Computed values

the gas-phase reaction Bi(NHMe)3 → BiH(NHMe)2 + HN=CH2 / ωB97M(2)//PBE0-D3(BJ) (remark: not checked against measurements) / ΔH‡ (298 K), one step 187.6 kJ/mol
the gas-phase reaction ZnH(hmds) → Zn + SiMe3(NHSiMe3), hmds: bis(trimethylsilyl)amido / r²SCAN-D4//PBE0-D3(BJ) (remark: not checked against measurements) / ΔH‡ (298 K), one step 268.1 kJ/mol
oxidative addition reaction Ru(CH₂CHCHCH₂)(CO)₂ + HCl → RuH(CH₂CHCHCH₂)Cl(CO)₂ in the gas phase / r²SCAN-D4//ωB97X-D3(BJ) (remark: the same calculation in ωB97M-V missed its lab check on activation energies; part of the path wasn't followed, so the barrier may be higher) / activation enthalpy ΔH‡ at 298 K for the singlet pathway from isolated reactants -29.4 kJ/mol
gas-phase reaction SiH2Cl2 → SiCl2 + H2 / r²SCAN+rVV10//PBE0-D3(BJ) (remark: the same calculation in ωB97M-V missed its lab check on main-group barriers) / enthalpy of activation at 298 K for a single step 289.6 kJ/mol